DFT results

At the r²SCAN+rVV10 level, Ir_4 cluster on low-cristobalite SiO2(101) with 4.9 single silanol groups per square nanometre (remark: this method missed its lab check; reactions weren't searched for, so a lower one may exist) shows a ΔE (surface-bond-breaking vs lowest-energy intact configuration) of -0.48 eV. At the DD-PBE0 on HSE06 geometries level, Cl on O's site next to a vacancy of O in α-Al2O3 [R-3c] (charge 0, spin 1/2, about C1 symmetry, nucleus: Cl with 4 Al at 2.17 to 2.33 Å, part of the defect, 2.27 Å from the atom with the most spin) shows a ³⁵Cl nuclear quadrupole coupling constant e²qQ/h of 15.0 MHz and a local spin population from Voronoi analysis of 0.019 electrons. According to r²SCAN+rVV10, Mo(NtBu)2(NMe2)2 adsorbed on bare β-Mo2N(001) (associative (non-dissociative) adsorption at 0.69 nm⁻²) (remark: the surface is metastable, as it has a lower form) has a surface deformation energy of 1.28 eV, a distortion energy of the adsorbate, E_dist,ads of 6.39 eV, an interaction energy between the deformed adsorbate and the deformed surface of -13.41 eV and a change in nonlocal dispersion energy on adsorption of -1.86 eV. At the PBEsol + harmonic transition-state theory on rescaled r²SCAN geometries and vibrations level, interstitial nitrogen diffusion in IrSi [Pnma, #62] (slowest direction, parallel to [100]) (remark: not checked against measurements; reaching this path from the most stable site may cost more) shows a log₁₀ D (D in m²/s) at 100 °C of -26.6, a log₁₀ D (D in m²/s) at 400 °C of -17.3, a log₁₀ D (D in m²/s) at 800 °C of -12.9, an Arrhenius activation energy E_a of diffusion at 400 °C of 1.55 eV and a log10 D_0 (D_0 in m²/s, T = 400 °C) of -5.7. According to DD-RSH-CAM, In on Li's site in ferroelectric LiTaO3 [R3c] has a nearest-neighbor In-O distance (charge state +2) of 2.08 Å, an off-centre displacement of the In atom at charge +2 of 0.03 Å, a nearest-neighbor In-O distance (charge state 0) of 2.33 Å and an off-centre displacement of the In atom at charge 0 of 0.43 Å. At the LAK level, Zr5RuSb3 [P6_3/mcm, #193] (r²SCAN geometry) shows a ρ₀λ product along a (constant mean free path approximation) of 25.8 ×10⁻¹⁶ Ω m², a ρ₀λ product along c (constant mean free path approximation) of 14.4 ×10⁻¹⁶ Ω m² and a ρ×λ figure of merit (constant mean free path, from the isotropic average of the conductivity tensor) of 20.4 ×10⁻¹⁶ Ω m². According to optB88-vdW//r²SCAN+rVV10, an inhibitor layer of trimethoxy(propyl)silane (bound by Si(nPr)(OMe)3 → SiC5H13O2* + CH2O* + ½ H2) on bare Mo(110) (1.54 nm² cell) (remark: r2SCAN+rVV10 missed its lab check on layers' densities and losses; the first product reacted further) has a reaction energy per molecule for raising the grafting density from 0 to 0.7 nm⁻² of -2.62 eV, a reaction energy per molecule for raising the grafting density from 0.7 to 1.3 nm⁻² of -2.45 eV and a reaction energy per molecule for raising the grafting density from 1.3 to 2 nm⁻² of -1.34 eV. According to DFT (r2SCAN), an In atom (bonded to 5 O; 3.91 Å from the defect) at an O vacancy (charge 0; the missing O was bonded to 4 In; nearest metals In at 1.7 Å, In at 2.1 Å, In at 2.5 Å, In at 2.6 Å and Ga at 3.8 Å) in amorphous indium gallium oxide with an atomic In:Ga ratio of 1:1 (remark: such values missed their lab check, which had only other elements; a learned potential made the glass; includes a lasting rearrangement of the glass) has a nuclear quadrupole interaction constant C_Q(¹¹⁵In) of -258 MHz and an EFG asymmetry parameter η of 0.31. According to DFT (r2SCAN), the substitutional-interstitial Si-N pair (Si on the Al site) in Al [Fm-3m, #225] (supercell size: 108 sites) (remark: not checked against measurements; only an order of magnitude, with no vibrational entropy) has a log₁₀ K_pair at 100 °C (dilute-limit equilibrium ratio of pair concentration to the product of isolated-solute concentrations, all per host atom) of 2.0 and a log₁₀ K_pair at 400 °C (dilute-limit equilibrium ratio of pair concentration to the product of isolated-solute concentrations, all per host atom) of 1.6. According to PBE0-D3(BJ)//ωB97X-D3(BJ), gaseous Ir(iPr-amd) (name: (N,N'-diisopropylacetamidinato)iridium) (remark: not checked against measurements) has an IP_vert of 5.87 eV, an adiabatic ionization energy of 5.73 eV and a vertical electron affinity of 0.33 eV. At the rev-vdW-DF2 level, SiHCl3 adsorbed on Cu(111) shows a change in zero-point energy upon adsorption of 0.01 eV, an adsorbate net charge from Bader charge analysis of -0.03 e, a change in work function due to adsorption of one adsorbate per 0.9 nm² of -0.64 eV and a largest harmonic frequency of the adsorbed species of 2232 cm⁻¹. According to transition-state theory on HSE06-D3(BJ)//r²SCAN+rVV10, the reaction O-H* + Hf(MeCp)2Me(OMe) → O-Hf(MeCp)2(OMe)* + CH4 (Hf(MeCp)2Me(OMe) = methoxo(methyl)bis(methylcyclopentadienyl)hafnium) on amorphous Ta2O5 film surface with an areal OH density of 4.7/nm² (lateral cell area 1.27 nm², under 10 Pa of gas) (remark: r2SCAN+rVV10 missed its lab check on sticking probabilities; one patch of a glass that a learned potential made; the slab has a lower form) has a log10 of the backward rate constant (s⁻¹) at 250 °C of -7.8 and a decadic logarithm of the reaction probability per incident molecule at 250 °C of 0.0.